DFT results

When Ca$_{2}$PdAu in Fm-3m ((110) plane strained biaxially by +1%) is calculated with r²SCAN, the DOS within ~0.2 eV of E$_{F}$ is 0.459 states/eV per atom, the average v$_{F}$ is 7.014 10⁵ m/s, the strain energy is 1.344 meV atom⁻¹ and the average in-plane normal stress (+ tensile, − compressive) is 0.897 GPa.
We ran LDA on RuPdCuGa in Pmmm and found that its DOS within ~0.2 eV of E$_{F}$ is 0.799 states/eV per atom and its average v$_{F}$ is 2.922 10⁵ m/s.
When Mg2NiAg in Fm-3m is calculated with vdW-DF3-opt1, the DOS within ~0.2 eV of E$_{F}$ is 0.423 states/eV per atom and the average v$_{F}$ is 8.062 10⁵ m/s.
We ran revTPSS on TiNbRu$_{2}$ in P4/mmm (+2.4% [100]/[001] shear strain) and found that its DOS within ~0.2 eV of E$_{F}$ is 0.977 states/eV per atom, its average v$_{F}$ is 3.294 10⁵ m/s, its strain energy is 2.824 meV atom⁻¹ and its shearing stress is 2.401 GPa.
We ran r²SCAN on ZrHfN$_{2}$ in Pmmn and found that its DOS within ~0.2 eV of E$_{F}$ is 0.300 states/eV per atom.
We ran WC on Sb2AlAs3 in P-3m1 and found that its DOS within ~0.2 eV of E$_{F}$ is 0.385 states/eV per atom.
When W$_{2}$Co$_{3}$Cu in R-3m is calculated with PBEsol, the DOS within ~0.2 eV of E$_{F}$ is 1.308 states/eV per atom, the degree of spin polarisation around E$_{F}$ is -11.74 %, the VRH shear modulus G is 142.2 GPa, the aggregate Young's modulus Y (VRH) is 367.2 GPa, the elastic stiffness coefficient c$_{11}$ is 508.5 GPa and the elastic stiffness coefficient c$_{12}$ is 201.5 GPa.
We ran r²SCAN-L on Au$_{2}$AgGa$_{2}$ in P-3m1 and found that its DOS within ~0.2 eV of E$_{F}$ is 0.301 states/eV per atom.